- Sn₅C₄Ge in #160, at 10 GPa: DFT-PBEsol ΔV/V0 -8.780 %
- TiHf₂NbSi₄ in #47, +0.8% biaxial strain in the (100) plane: DFT-PBEsol cell volume per atom 16.0 Å³ per atom